TiHf₂S₅Se (Cm, monoclinic), sheet, 1 ML by r2SCAN+rVV10 → formation energy per atom -1.7 eV per atom
La2Pd2Al3GaGe2 (C2) by DFT (PBEsol) (remark: doubtful: it relaxed to a cell whose proportions differ from the given one's by over 8%) → formation energy per atom -0.7 eV per atom
Al₃InSbAs₃ (P1, triclinic) by r2SCAN+SOC (remark: doubtful: it includes the strain energy of another functional's geometry) → formation energy per atom -0.5 eV per atom
HgMnCa₄O₆ (C2/m, monoclinic) by HSE06 hybrid DFT → formation energy per atom -2.3 eV per atom
In₃NiCa₃Ge₂ (P6̄2m, hexagonal) by r2SCAN+rVV10 → formation energy per atom -0.6 eV per atom
ZrTeS4 (P2/m) by DFT-LDA → formation energy per atom -0.9 eV per atom
Ni₂Ru₂MoTaSi₆ (Cm, monoclinic) by MACE-MPA-0 (machine-learned potential) → formation energy per atom -0.3 eV per atom
TiGe (Cmcm) by MACE-MPA-0 (machine-learned potential) → formation energy per atom -0.6 eV per atom
Ag2FeSnSe4 (Pmn21) by r2SCAN meta-GGA (remark: not the ground state; doubtful: it includes the strain energy of another functional's geometry) → formation energy per atom -0.3 eV per atom [experimental value: Ag2FeSnSe4 (phase not stated): formation enthalpy = -251.8 kJ/mol (298 K, EMF of galvanic cells)]
Cu₂V (P6/mmm, hexagonal) by MACE-MPA-0 (machine-learned potential) → formation energy per atom 0.1 eV per atom
GaAlTl₂Se₄ (I4̄2m, tetragonal) by MS0 → formation energy per atom -0.7 eV per atom
Ag₇Pd₅ (C2/m, monoclinic) by r2SCAN meta-GGA → formation energy per atom -0.1 eV per atom
Li₄Rb₂Br₅Cl (C2, monoclinic) by vdW-DF-cx → formation energy per atom -1.9 eV per atom
SnCu₂Sc₂ (Cmmm, orthorhombic) by rMS-RPBEl (remark: doubtful: it includes the strain energy of another functional's geometry) → formation energy per atom -0.5 eV per atom
Ta6Mo2W3Co (Immm) by PET-OMat-S (machine-learned potential) → formation energy per atom -0.1 eV per atom
TiK₂BrCl₅ (I4mm, tetragonal) by r2SCAN meta-GGA → formation energy per atom -2.0 eV per atom
Ag₃Ti₄ (I4/mmm, tetragonal) by BEEF-vdW (remark: doubtful: it includes the strain energy of another functional's geometry) → formation energy per atom 0.0 eV per atom
PtRu (P4/nmm, tetragonal) by r2SCAN meta-GGA → formation energy per atom 0.0 eV per atom
TiAgYS₄ (Imma, orthorhombic) by WC (remark: doubtful: it includes the strain energy of another functional's geometry) → formation energy per atom -1.3 eV per atom
Li₃FrS₂ (P3̄m1, trigonal) by HSE06 hybrid DFT → formation energy per atom -1.1 eV per atom
NbLi₂F₆ (P3̄1m, trigonal) by DFT-LDA (remark: doubtful: it includes the strain energy of another functional's geometry) → formation energy per atom -3.3 eV per atom
In₂ZnRh₄Fe (P4/mmm, tetragonal) by SOGGA (remark: doubtful: it includes the strain energy of another functional's geometry) → formation energy per atom -0.3 eV per atom
Zn₂HgSSe₂ (Imm2, orthorhombic) by DFT (PBEsol) → formation energy per atom -0.5 eV per atom
Ta8Pt (I4/mmm) by DFT (PBEsol) → formation energy per atom -0.2 eV per atom